DFT results

Compound; Symmetry; Case; Functional; Result; lab value
CrPd6Zn; Pmmm, no. 47; platinum at the palladium position (Pt_{Pd}) (next to 2 Cr, 8 Pd and 2 Zn), sublattice concentration 1/24; PBEsol; "lattice constant a 3.848 Å; lattice constant b 3.851 Å; lattice constant c 7.652 Å; mean distance from the doped site to its 12 nearest neighbours 2.716 Å; change in volume per atom 0.033 %"; -
Ca3RhGa3Ge2; P-62m; (10-10) surface, 11.9 Å film; BEEF-vdW; work function 3.18 eV; -
germanium telluride (GeTe); R-3m, no. 166; 2D sheet, 3-layer stack; MS1; electron affinity 4.04 eV; GeTe (R3m): electron affinity = 4.2 eV (2e+20 carriers per cm³, from Al-Al2O3-GeTe junction, tunnelling)
MgCd3B8; P6/mmm; -; LAK; density of states within about 0.4 eV of the Fermi level 0.201 states/eV per atom; -